DFT results

## Ca5Bi3 [P63/mcm], on the lattice of Ba5Bi3
revTPSS results
remark: doubtful
DOS within ~0.4 eV of E$_{F}$: 0.497 states/eV per atom

## CuCrWS$_{4}$ [P2/m, monoclinic]
PBEsol results
net magnetization: 0.23 μ_B/atom

## γ-copper iodide [F-43m, cubic]
LDA results
hole effective mass m$_{h}$* harmonically averaged over directions: 0.349 m_e
observed: hole mass = 1.4 m_e (from emission band temperature shift, exciton-electron collision emission)

## CaAg [Cmcm, orthorhombic], -0.5% equibiaxial strain in (001)
r2SCAN results
DOS within ~0.2 eV of E$_{F}$: 0.562 states/eV per atom
Fermi-surface average of v$_{F}$: 5.889 10⁵ m/s
total energy per atom referenced to zero strain: 0.290 meV atom⁻¹
half-trace of the in-plane stress tensor (compression negative): -0.278 GPa

## Si4C [C2/m], at 3 GPa
GFN1-xTB (tight binding) results
DOS within ~0.2 eV of E$_{F}$: 0.219 states/eV per atom

## ZrSi$_{3}$O$_{8}$ [Cmmm, orthorhombic]
r²SCAN+rVV10 results
computed direct gap E$_{g}$,dir: 3.518 eV

## LaNbO4 [P-4m2]
PBE results
mass density: 6.380 g/cm^3
mean distance to the closest neighbouring atom: 2.159 angstrom
unit-cell edge length a: 3.643 angstrom
length of lattice vector c: 5.800 angstrom
mean distance between the lanthanum site and the 4 closest atoms: 2.288 angstrom
observed: LaNbO4 (monoclinic, C2/c): density = 5.906 g/cm³ (powder, X-ray density, XRD unit cell)

## zinc-blende ZnS [F-43m], +0.8% uniaxial strain along [111]
GW (G0W0 from PBE) results
computed VBM–CBM gap: 3.29 eV
observed: unstrained ZnS (β, F-43m): band gap = 3.6 eV (0 K)

## Mg$_{2}$TiGeO$_{6}$ [R3, rhombohedral]
PBEsol results
remark: doubtful: it includes the strain energy of another functional's geometry
ΔH$_{f}$: -2.60 eV/atom

## HfZr2TiO8 [Pm], +1.5% biaxial strain in the (001) plane
PBEsol results
atomic volume: 19.8 Å³/atom

## Ti$_{2}$CrN$_{3}$ [P-3m1, trigonal], strained +2.25% in shear between [1-100] and [0001]
PET-OMat-S (machine-learned potential) results
total energy per atom referenced to zero strain: 2.069 meV atom⁻¹
tangential stress: 3.198 GPa

## B1 barium sulphide, +1% equibiaxial strain in (001)
WC results
hole effective mass m$_{h}$* harmonically averaged over directions: 0.535 m_e
total energy per atom referenced to zero strain: 2.392 meV atom⁻¹
half-trace of the in-plane stress tensor (compression negative): 1.147 GPa